Simulation summary

We ran SCAN on a two-dimensional crystal of Bi₂PbSe₄ (uniaxial strain of +1% in the sheet plane, transverse to the shortest primitive vector) and found that its mean electron effective mass is 0.12 m_e.
We ran LAK on ordered AlAs₀.₅Sb₀.₅ [R3m] and found that its mean electron effective mass is 0.14 m_e.
We ran SCAN on YIn2AlO6 [R3] (-0.8% uniaxial strain along [0001]) and found that its mean electron effective mass is 0.33 m_e.
When ordered K₁.₅Li₁.₅Bi [P6̄m2] is calculated with DFT (r2SCAN), the mean electron effective mass is 0.09 m_e.